rev-vdW-DF2 predicts that the dissociation step *CCCCC → *CCC + *C2 on the (111) facet of Rh has a transition-state C–C bond length for the bond being broken of 2.01 Å, a rigid-slab imaginary frequency at the first-order saddle point, given as a positive number of 287 cm⁻¹, a net adsorbate charge at the transition state from Bader analysis of -1.24 e and an E_ZPE(TS) − E_ZPE(IS) of -0.04 eV.
rev-vdW-DF2 predicts that subsurface interstitial S under the Si-terminated C54-TiSi2(111) surface (axes a < b < c, 1.5 S atoms/nm², most stable site up to 2.15 Å deep) (remark: this method missed its lab check on pure metals; the clean surface is partly reconstructed; a host atom moved far off its site; metastable, as a structure with a displaced host atom lies lower) has an absorption energy (S referenced to gas-phase H2S − H2, negative = exothermic) of 1.64 eV and an E_rel with respect to S_ads of 3.05 eV.
PBE0-D3(BJ)//ωB97X-D3(BJ) gives the gas-phase dissociative ionization e⁻ + SnH3Cl → SnH2Cl⁺ + H + 2 e⁻ (remark: not checked against measurements) a thermodynamic threshold (T = 0 K) of 10.88 eV.
B3LYP-D4/C-PCM predicts that the second Si–N cleavage intermediate of Si(NHSiH3)2(NH2)-NH2 (SiN_x cluster model) in aqueous medium with HF as the attacking reagent (3 further explicit waters, etchant at 1 mol/L, associative path; at this point: adduct) has a Si–N distance to the leaving group of 1.990 Å, a silicon–fluorine distance in the new bond of 1.740 Å and an entering group–reaction centre–leaving group bond angle of 180 °.
PBEsol (partly with r²SCAN force constants) + T-matrix and Boltzmann transport predicts that a Sn-for-Zr substitution (SnZr) in m-zirconia (neutral, 1e20 defects/cm³, axes a < b < c) (remark: the same calculation in r2SCAN missed its lab check; the host's anharmonic force constants fit less well than usual) has a κ_L along a at room temperature of 9.81 W/(m·K), a lattice thermal conductivity along the b axis at room temperature of 11.7 W/(m·K) and a lattice thermal conductivity perpendicular to the ab plane at room temperature of 8.81 W/(m·K).
ωB97M-V//ωB97X-D3(BJ) predicts that the electron-attachment-induced cleavage of vapor-phase HNC into neutral CN and the atomic hydrogen anion (parent molecule: hydrogen isocyanide) (remark: not checked against measurements) has a thermodynamic threshold (T = 0 K) of 4.36 eV.
hybrid DFT (HSE06) gives the H-decorated Al_In defect in the near-interface region of a-Al2O3 on bixbyite In2O3(001) (3.7 Å into the bixbyite In2O3 from interface 1) (remark: one site in one model; shallow levels aren't counted) a thermodynamically stable charge state for all Fermi levels in the gap of bixbyite In2O3 of 1 e.
hybrid DFT (HSE06) gives Pt on Si's site in α-quartz SiO2 (P3221) (with the pure elements as reservoirs) (remark: a hybrid suits this metal reservoir poorly; not checked against measurements) an energy of defect formation with the Fermi level at the gap centre of 11.02 eV, a q minimizing the formation energy E_f(q) at E_F = E_g/2 above the VBM of -1 e, an E_f(q = +1, E_F = E_VBM) of 10.03 eV, an E_f(q = 0, E_F = E_VBM) of 11.46 eV, an E_f(q = -1, E_F = E_VBM) of 14.93 eV and an E_f(q = -2, E_F = E_VBM) of 20.31 eV.
DFT (PBEsol) gives orthorhombic antipolar ZrO2 (space group No. 61, Pbca) containing calcium on 3.12% of its cation sites and charge-balancing oxygen vacancies on 1.56% of its O sites (clamped to the polar phase's (111) plane at -2% biaxial strain, in its own lowest orientation, one quasi-random Zr31CaO63 cell) (remark: not checked against measurements) an energy relative to the polar orthorhombic Pca2_1 film of -16.0 meV per formula unit.
harmonic transition-state theory on RPBE//rev-vdW-DF2 gives SiH3Cl* → SiH3* + Cl* on Mo(111) (remark: it probably has a faster way to split) a log10 k_f(200 °C) in s⁻¹ of 11.7, a log10 k_f(300 °C) in s⁻¹ of 11.8, a log10 k_f(400 °C) in s⁻¹ of 12.0, a log10 of the reverse rate coefficient in s⁻¹ per surface site at 300 °C, for unit coverages of the reacting species of -4.5 and a log10 of the fraction of gas-phase collisions with the surface that lead to reaction at 300 °C of 0.0.
DD-RSH-CAM predicts that a Si-for-Mo substitution (SiMo) in 2H-molybdenum ditelluride has a highest stable charge state of 1 e.
RPBE gives substitutional Ru on Cu sites at the θ-CuAl2 (101)[010] symmetric tilt boundary (1.08 solute atoms per nm²) (remark: not checked against measurements; a lower structure of the clean boundary exists) an E_seg at the most stable site vs. the same site type in bulk CuAl2 (negative if bound) of -0.25 eV.
HSE06 on r²SCAN geometries gives an O atom (bonded to 2 In and 1 Ga at 1.86 to 2.08 Å) in amorphous InGaZnO4 (cooled at 3 K/ps) (defect-free, quenched sample 7) (remark: such values missed their lab check; a learned potential made the glass) a ¹⁷O quadrupole coupling constant (C_Q) of 5.03 MHz.
DFT (r2SCAN) predicts that Rh on Al's site in α-Al2O3 (R-3c) (net spin 1 μB at charge -1 and 2 μB at charge -2) (remark: such barriers missed their lab check, and real ones can be far lower) has an electron capture barrier E_b (classical, CCD, initial charge state q = -1) of 0.01 eV, a Marcus barrier for electron capture in charge state -1 of 0.01 eV and a Marcus barrier for hole capture in charge state -2 of 2.33 eV.
ωB97M-V/SMD//B3LYP-D4 with 12 explicit outer waters gives NH2OH binding to [Y(H2O)8]³⁺ in water (giving [Y(NH2OH)(H2O)7]³⁺ + H2O) (ligand, in any protonation state: hydroxylamine) (remark: this method missed its lab check; the method's mean absolute error on like measurements is 1.8 log units) a log10 of the complex formation constant at 25 °C of 3.3 and a standard reaction Gibbs energy at 25 °C of -18.9 kJ mol⁻¹.
rev-vdW-DF2//r²SCAN+rVV10 gives the reaction [C5HF6O2]* + Ru(tmm)(CO)3 → [C5HF6O2]Ru(tmm)(CO)2* + CO (Ru(tmm)(CO)3 = tricarbonyl(trimethylenemethane)ruthenium) at a full inhibitor layer of hexafluoroacetylacetone (enol) (bound by Hhfac → C5HO2F6* + ½ H2; 2.7 per nm²) on clean Cu(111) (1.48 nm² cell) (remark: not checked against measurements; an unconfirmed saddle) a TS energy relative to separated reactants of 2.03 eV and an E_a from the adsorbed state of 2.34 eV.
binary-encounter-Bethe (BEB) theory on Hartree-Fock orbitals with an ωB97M-V threshold predicts that gaseous ZrEtCl2 (name: dichloro(ethyl)zirconium) (remark: not checked against measurements; Hartree-Fock's electronic state may differ from DFT's) has a maximum total electron-impact ionization cross section of 16.1 Å² and an E(σ_max) for electron-impact ionization of 70 eV.
DLPNO-CCSD(T)/CBS//B3LYP-D4 plus ωB97M-V/SMD solvation gives Si-Si bond cleavage in SiHF2-SiH3 (a cluster model of silicon) by OH⁻ in aqueous solution (3 further explicit waters, etchant at 1 mol/L, associative path) (remark: this method missed its lab check; the change with temperature is unreliable) a base-10 logarithm of the per-bond Eyring rate in s⁻¹ at 80 °C and an etchant concentration of 1 mol L⁻¹ of 5.7.
r²SCAN+rVV10 predicts that a surface N atom (bonded to 2 Si, and to Hf of the adsorbate; 0.2 Å below the adsorbate-free surface's top heavy atom; one of 3 alike) beside intact adsorbed Hf(NMe2)4 on pristine β-Si3N4(0001) (coverage 0.67 per nm²) (remark: the surface is metastable, as it has a lower form; partly dissociated, with a bond stretched by over 18%) has a minimum bond distance r_min(N–Si) of 1.69 Å, a length of the longest nitrogen–silicon bond of 1.73 Å and a bond length between surface N and adsorbate Hf of 2.34 Å.
HSE06 on r²SCAN geometries predicts that the 28 Ga atoms in amorphous In-Ga-Zn oxide (In:Ga:Zn = 2:2:1) (defect-free, quenched sample 8) (remark: such values missed their lab check; a learned potential made the glass) has an average magnitude of the ⁷¹Ga quadrupole coupling constant C_Q over all Ga atoms of 15.5 MHz and a magnitude of the ⁷¹Ga quadrupole coupling constant C_Q averaged over the 25 atoms with 4 O nearest neighbors of 15.6 MHz.
DFT (r2SCAN) gives N on O's site with added F near the interface of amorphous SiO2 on amorphous InGaZnO4 (model 2) (3.5 Å into the amorphous InGaZnO4 from interface 1) (remark: one site in one model; one charge is only metastable; the glass itself may hold the carrier; includes a wider rearrangement of the stack; the same calculation in HSE06 missed its lab check) a defect level (+1/0) above E_V of a-InGaZnO4 of 1.72 eV and a defect level (0/-1) above E_V of a-InGaZnO4 of 1.61 eV.
r²SCAN+rVV10 predicts that the reaction Si-O + H2O → Si-OH + H-O of one molecule with one Si-O bond in amorphous Si4O5N2 (at one 1.64 Å bond picked for a low transition state, with the attacked Si bonded to 3 O and 1 N, and the leaving O to 2 Si at an angle of 94° to the bond, at the transition state) (remark: a learned potential made the glass) has a Bader effective charge of the Si being attacked of 3.21 e, a net atomic charge of the leaving O from Bader analysis of -1.54 e, a Bader charge of the oxygen from the molecule of -1.37 e and a Bader charge q(H) of the transferred atom of 0.65 e.
LAK predicts that Zr5AgPb3 (P63/mcm) (r2SCAN structure) has a (ρ₀λ)_a, constant mean free path of 45.2 ×10⁻¹⁶ Ω m², a product of bulk resistivity and electron mean free path for current along c, with constant mean free path of 11.6 ×10⁻¹⁶ Ω m² and a ρλ (constant λ, from direction-averaged σ) of 23.0 ×10⁻¹⁶ Ω m².
r²SCAN + Boltzmann transport with electron-phonon scattering predicts that tetragonal HfCd (P4/nmm) (remark: this method missed its lab check) has a ρ_a(295 K), phonon-limited of 18.6 uOhm cm, an electrical resistivity due to phonon scattering at 295 K, current along c of 26.6 uOhm cm, a phonon-limited resistivity 3/Tr(σ) at 295 K of 20.7 uOhm cm and a carrier mean free path of the electrons at 295 K, as the ρλ product over the electron-phonon resistivity of 7.33 nm.
DFT-LDA predicts that layered Sr-doped Pca2₁ ZrO2, Sr on 6.25% of cation sites filling adjacent cation planes ⊥ b in turn, with compensating vacancies on 3.12% of O sites (stress-free, Zr30Sr2O62 cell, uniform polarization reversal with oxygen crossing the cation planes, through Pbcm) (remark: not checked against measurements) has a polarization switching barrier of 156.9 meV per formula unit, a total energy change on polarization reversal with the dopant configuration frozen of -0.1 meV per formula unit and a P_sp (half the switching charge along c) of 63.6 μC/cm2.
ωB97M-V//r²SCAN+rVV10 predicts that the reaction HfCl2* + F* + SiCl4(g) → HfCl3* + SiFCl3(g) at a top Hf atom (originally bonded to 6 F) on a-HfF4 (1.39 nm² cell) (remark: not checked against measurements; a state may be metastable; one site of one small amorphous model) has a reaction energy of ligand uptake of -0.10 eV.
HSE06 on r²SCAN geometries predicts that an O atom (bonded to 1 In and 2 Ga; 2.44 Å from the defect) at an O vacancy holding one H (charge -1; as H on metal; the missing O was bonded to 1 In and 3 Ga; nearest metals In at 2.0 Å, Ga at 2.1 Å, Ga at 2.2 Å, Ga at 2.4 Å and Ga at 3.2 Å) in amorphous indium-gallium oxide (1:2 In:Ga) (remark: such values missed their lab check; a learned potential made the glass; metals trap two of the electrons, and in HSE06 such forms are almost never as stable as charge +1) has a ¹⁷O quadrupole coupling constant (C_Q) of 5.50 MHz.
rev-vdW-DF2 predicts that the reaction SiIN(CH3)2* → N(CH3)2* + SiI* on Si-terminated ZrSi2(021) (axes c < a < b) has a N-Si separation at the saddle point for the dissociating bond of 2.60 Å, a rigid-slab imaginary frequency at the first-order saddle point, given as a positive number of 185 cm⁻¹, a net adsorbate charge at the transition state from Bader analysis of -0.76 e and an E_ZPE(TS) − E_ZPE(IS) of -0.02 eV.
r²SCAN ΔSCF gives a Zn atom (neighbours O at 1.94, 1.94 and 2.01 Å; H at 1.70 Å; nearest metal In at 2.97 Å; 1.7 Å from the defect) at interstitial H (charge -1; as H on metal; nearest metals Zn at 1.7 Å, Zn at 1.8 Å, In at 2.4 Å, In at 3.2 Å and Ga at 3.2 Å) in amorphous phase of In-Ga-Zn-O with 4:2:3 cation stoichiometry (remark: not checked against measurements; a learned potential made the glass; usually not the lowest form at this charge; includes a lasting rearrangement of the glass; without the cell's charged background, about 0.2 eV higher per unit of positive charge) a Zn 2p core-level binding energy shift relative to the Zn average in the defect-free film of 0.15 eV.
hybrid DFT (HSE06) predicts that H in an interstitial position paired with a vacant Si site (H_{i}–Va_{Si}) in zinc blende Si0.5Ge0.5 (an ordered alloy, in its lowest form at each charge) (remark: not checked against measurements) has a charge-state transition level (+/0) referenced to the VBM of 0.14 eV, a pressure coefficient of ε(+1/0) − E_V of -27 meV/GPa and a pressure coefficient of the (+1/0) transition level relative to the conduction band, as depth below the CBM of 10 meV/GPa.
DFT (r2SCAN) gives an N dangling bond bonded to three Ga in the Al2O3/GaN(0001) interfacial region (1.0 Å into the GaN from interface 2, the N face, (000-1), of GaN against Al2O3, total charge 0, reaction: N• + H2 → N-H + H) (remark: one path at one site in one model; the start is hardly a minimum; not checked against measurements) an E_a,fwd of 0.00 eV and a ΔE = E_final − E_initial of -0.48 eV.
r²SCAN+rVV10//rev-vdW-DF2 gives the reaction Mo(N(CH3)2)2* → Mo(N(CH3)2)* + N(CH3)2* on Si-terminated hexagonal MoSi2(10-11) (remark: this method puts whole depositions too far uphill) a ΔE_rxn (species adsorbed separately) of -0.42 eV.